[PBEsol] Co₃Hf₁₂Pt (Fm3̄) (remark: doubtful: the cell and its end members may not have kept one structure): energy relative to the composition-weighted average of Hf₃Pt and Hf₃Co in their Pm3̄n forms = 1.217 meV per atom